Calculated properties

Ga₆PdPtBa₂ (R3̄m), (112̄0)-oriented surface, film thickness 6.5 Å; WC; density of states within about 0.2 eV of the Fermi level 0.577 states/eV per atom
zircon-type ZrSiO₄, Be_Si, x_Be = 12.5%; r2SCAN+rVV10; net spin moment of the cell 2 μB; largest spin moment on one atom 0.337 μB
hexagonal GaYO₃ (P6₃cm), Sr_Y (site 1 of 2), 1 in every 6 substituted; DFT-PBEsol; net spin moment of the cell 1 μB; largest spin moment on one atom 0.185 μB
SnNi₉Hf₂ (P4/mmm), neutral v_Hf, 48 atoms per supercell; DFT-PBEsol; density of states within about 0.4 eV of the Fermi level 0.868 states/eV per atom
Co₂BaN₂, slab cut parallel to the (101) plane, approximately 8 Å thick, indexed in the ordered unit cell, with Zn on the outermost Co sites; DFT (r2SCAN) (remark: doubtful); density of states within about 0.2 eV of the Fermi level 0.257 states/eV per atom; largest spin moment on one atom 1.550 μB
NiRhMg₄ (P4/mmm), (110)-oriented surface, film thickness 6.6 Å; DFT (r2SCAN); surface energy 1.3 J/m²
Ni₂Fe (P6̄2m), (101̄0)-oriented surface, film thickness 17.6 Å; DFT-PBEsol; work function 4.9 eV
NiPdCo₄ (Amm2); PET-OMat-S (machine-learned potential); lowest optical phonon at the zone centre (negative if imaginary) 93.51 cm⁻¹
Ir₂TaTi (P4/mmm), (110)-oriented surface, film thickness 6.1 Å; HISS; calculated band gap 0.0 eV
Co₂YP₂ (P3̄m1), Bi_P, 1 in every 12 substituted; HISS; density of states within about 0.4 eV of the Fermi level 0.377 states/eV per atom
In₃ScS₆ (P2₁/m), Y_Sc, 1 in every 4 substituted; optPBE-vdW; calculated widest gap near the Fermi level 1.148 eV; calculated gap between filled and empty levels 1.148 eV
Ba2AuN (R-3m), As substituting for N, 1 in 13; hybrid DFT (HSE06); calculated widest gap near the Fermi level 1.218 eV; calculated gap between filled and empty levels 1.218 eV
CoC₄N₂H₄Cl₂, As_C in a sheet, 1 in every 8 substituted; DFT (r2SCAN) (remark: doubtful: the run may have ended in a false, metastable or unconverged electronic or spin state); ionization energy 4.5 eV
NiIr₄ (C2/m), Mn_Ir, 1 in every 24 substituted; DFT (r2SCAN); density of states within about 0.4 eV of the Fermi level 1.007 states/eV per atom; spin polarisation near the Fermi level -8.34 %; net spin moment of the cell 9.83 μB; largest spin moment on one atom 3.557 μB
V₂TiHfO₈ (Cmmm); DFT-PBEsol; formation energy -2.8 eV per atom
GaAl₃Sb₃As (R3m), Sn_Ga, 1 in every 4 substituted; PET-MAD-S 1.6+D3(BJ) (machine-learned potential); substitution energy 0.6 eV
La₂GeI₂ (P3̄m1), nanosheet, 3-layer; r2SCAN+rVV10 (remark: doubtful); hole mass (harmonic mean over directions) 0.412 m_e
Sb4Te2S (R-3m), neutral Sb-on-S antisite, 28-atom cell; r2SCAN+D3(BJ); mean outward shift of the defect site's first shell of neighbours 0.100 Å; largest shift of a host atom 0.313 Å
C15 Co₂Ti (Fd3̄m), Nb_Ti, 1 in every 8 substituted; SG4; density of states within about 0.4 eV of the Fermi level 1.412 states/eV per atom
Ca3Ag2Zn2P4 (P-3m1), Na substituting for Ca (next to 3 Ag, 6 P and 3 Zn), 1 in 9; DFT-PBEsol; substitution energy 1.5 eV
GaIn₂BNP₃ (P1); DFT (r2SCAN); density 4.933 g/cm³; mean distance to the nearest neighbour 1.968 Å; lattice constant a 5.289 Å; lattice constant b 5.308 Å; lattice constant c 6.135 Å; mean distance from Ga to its nearest neighbour 1.998 Å
Zn₂PdMg₅ (Fmmm), Ag_Pd, 1 in every 4 substituted; rev-vdW-DF2 (remark: doubtful: it includes the strain energy of another functional's geometry); substitution energy 0.9 eV
Ga₂Ba₃ (C2/c); hybrid DFT (HSE06); density of states within about 0.2 eV of the Fermi level 0.439 states/eV per atom
M-type TaLuO₄ (C2/c), Y_Lu, 1 in every 4 substituted; DFT (LDA) (remark: doubtful: it includes the strain energy of another functional's geometry); substitution energy -0.3 eV